Within DFT (r2SCAN), a (101)-oriented Ag$_{2}$AlBO$_{4}$ surface (space group No. 82) (Ag-terminated, with O beneath, from the bulk band edges) is found to have an electron affinity of 3.9 eV.

a (010)-oriented TcSbO$_{2}$F$_{8}$ surface (space group No. 14) (terminated by O (out of SbOF$_{2}$), with F, Tc, a half layer of O$_{2}$F$_{2}$, 2 F, 2 F, SbF$_{2}$ (out of SbOF$_{2}$) and SbOF$_{2}$ beneath, from the bulk band edges) was studied in hybrid DFT (HSE06), where its electron affinity equals 5.1 eV.

Within r²SCAN+rVV10, a (0001)-oriented Bi$_{4}$In$_{2}$S$_{9}$ surface (space group No. 165) (Bi-terminated, with 3 S and In beneath, from the bulk band edges) is found to have an electron affinity of 3.8 eV.

Within r²SCAN+rVV10, a (10$\bar{1}$0)-oriented SrCa$_{8}$Sb$_{6}$ surface (space group No. 148) (SrCa$_{8}$Sb$_{6}$-terminated, with SrCa$_{8}$Sb$_{6}$ beneath, from the bulk band edges) is found to have an electron affinity of 2.6 eV.